Computed values

Q: What does r2SCAN+rVV10 give for the reaction O-[C10H23Si]* + Hf(NMe2)4 → O-Hf(NMe2)3* + [C10H23Si]NMe2 (Hf(NMe2)4 = tetrakis(dimethylamido)hafnium) at a full inhibitor layer of (dimethylamino)dimethyl(octyl)silane (bound by SiMe2(nOct)(NMe2) + H* → SiC10H23* + C2H7N; 2.8 per nm²), less one molecule per cell, on amorphous SiO2 with 4.1 OH per nm² (1.45 nm² cell) (remark: not checked against measurements; a higher saddle may lie on the way; an unconfirmed saddle; one patch of a glass that a learned potential made; the reference layer relaxed to a lower form; the slab has a lower form)?
A: The saddle-point energy relative to the isolated reactants is 1.54 eV and the ΔE‡ (from the adsorbed state) is 2.41 eV.

Q: What does transition-state theory on rev-vdW-DF2//r2SCAN+rVV10 give for the reaction Ru(tmm)(CO)3 → Ru(tmm)(CO)2* + CO* (Ru(tmm)(CO)3 = tricarbonyl(trimethylenemethane)ruthenium) at a full inhibitor layer of butanoic acid (bound by nPrCOOH → C4H7O2* + ½ H2; 5.6 per nm²) on pristine TiN(100) (1.78 nm² cell, gas at 10 Pa) (remark: not checked against measurements; from a constrained structure, not a true saddle; with estimated vibrations)?
A: The log10 of the reaction probability per surface collision at 250 °C is -51.9.

Task: estimate the transition-state theory on HSE06-D3(BJ)//r2SCAN+rVV10 result for H2O adsorbed on a full inhibitor layer of butyl(dimethylamino)dimethylsilane (bound by SiMe2(nBu)(NMe2) + H* → SiC6H15* + C2H7N; 2.5 per nm²) on amorphous HfO2 with 6.7 OH per nm² (1.19 nm² cell, gas at 10 Pa) (remark: r2SCAN+rVV10 missed its lab check on layers' densities and losses; one patch of a glass that a learned potential made).
Answer: log10 of the equilibrium fractional coverage by the intact molecule at 250 °C, ignoring reactions -4.2

Q: What does transition-state theory on rev-vdW-DF2//r2SCAN+rVV10 give for the reaction [C5H14NSi]* + Si(OH)(OtBu)3 → OH* + [C5H14NSi]Si(OtBu)3* (Si(OH)(OtBu)3 = tris(tert-butoxy)(hydroxy)silane) at a full inhibitor layer of (dimethylamino)trimethylsilane (bound by SiMe3(NMe2) → SiC5H14N* + ½ H2; 2.0 per nm²) on clean (110) facet of Mo (1.54 nm² cell, gas at 10 Pa) (remark: not checked against measurements; from a constrained structure, not a true saddle; the final products' energy is unknown; with estimated vibrations)?
A: The log₁₀ of the net reaction rate per surface site (s⁻¹) at 150 °C, side reactions ignored is -41.5, the log₁₀ of the net reaction rate per surface site (s⁻¹) at 250 °C, side reactions ignored is -34.2 and the log₁₀ of the net reaction rate per surface site (s⁻¹) at 350 °C, side reactions ignored is -29.3.

Q: What does transition-state theory on r2SCAN+rVV10 give for the reaction MoO2(acac)2 → C10H13MoO6* + H* (by C-H scission; MoO2(acac)2 = bis(acetylacetonato)dioxomolybdenum) at a full inhibitor layer of bis(dimethylamino)dimethylsilane (bound by SiMe2(NMe2)2 → SiC4H12N* + C2H6N*; 1.3 per nm²), less one molecule per cell, on clean (110) facet of W (1.48 nm² cell, gas at 10 Pa) (remark: not checked against measurements; with estimated vibrations)?
A: The Arrhenius Ea of the reaction from the adsorbed state at 250 °C is 0.47 eV, the log10 of the frequency factor for reaction of the adsorbed molecule in s⁻¹ at 250 °C is 13.1, the log10 of the first-order rate constant for reaction of the adsorbed species, in s⁻¹, at 250 °C is 8.5, the log10 of the back-reaction rate constant in s⁻¹ at 250 °C is 5.0 and the log10 of the reaction probability per surface collision at 250 °C is 0.0.

Task: estimate the optB88-vdW//r2SCAN+rVV10 result for tricarbonyl(trimethylenemethane)ruthenium adsorbed on a full inhibitor layer of aniline (bound by aniline → C6H6N* + ½ H2; 4.0 per nm²) on Ru(0001) + (2×2)-O_hcp at θ = 1/4 (1.76 nm² cell) (remark: not checked against measurements).
Answer: energy of molecular adsorption, with negative values meaning bound -0.63 eV

Task: estimate the transition-state theory on rev-vdW-DF2//r2SCAN+rVV10 result for the reaction N-[C6H12BO2]* + Hf(NMe2)4 → N-Hf(NMe2)3* + [C6H12BO2]NMe2 (Hf(NMe2)4 = tetrakis(dimethylamido)hafnium) at a full inhibitor layer of pinacolborane (bound by HBpin + H* → BC6H12O2* + H2; 1.7 per nm²) on amorphous Si₃N₄ surface with 4.3 NH₂ nm⁻² and 4.3 NH nm⁻² (1.16 nm² cell, gas at 10 Pa) (remark: not checked against measurements; its edge-sharing tetrahedra may be unusually reactive; one patch of a glass that a learned potential made; the slab has a lower form; with estimated vibrations).
Answer: log₁₀ of the net reaction rate per surface site (s⁻¹) at 150 °C, side reactions ignored -27.0, log₁₀ of the net reaction rate per surface site (s⁻¹) at 250 °C, side reactions ignored -23.4 and log₁₀ of the net reaction rate per surface site (s⁻¹) at 350 °C, side reactions ignored -21.0

Q: What does r2SCAN+rVV10 give for the reaction Ru(EtCp)2 → C14H17Ru* + H* (by C-H scission; Ru(EtCp)2 = bis(ethylcyclopentadienyl)ruthenium) at a full inhibitor layer of aniline (bound by aniline → C6H6N* + H*; 2.7 per nm²), less one molecule per cell, on NiSi(010) (bare, space group Pnma, shortest axis b) (1.13 nm² cell) (remark: not checked against measurements; the slab has a lower form)?
A: The saddle-point energy relative to the isolated reactants is 0.14 eV, the transition-state energy difference between the inhibited and uninhibited surfaces (inhibited − uninhibited, each at its best site) is 1.48 eV and the energy change of reaction from isolated reactants to adsorbed products is 0.06 eV.

Q: What does rev-vdW-DF2//r2SCAN+rVV10 give for the reaction HfCp(NMe2)3 → Hf(NMe2)3* + C5H5* (HfCp(NMe2)3 = (cyclopentadienyl)tris(dimethylamido)hafnium) on clean (100) facet of Cu (1.01 nm² cell) (remark: not checked against measurements)?
A: The energy change of reaction from isolated reactants to adsorbed products is -1.64 eV.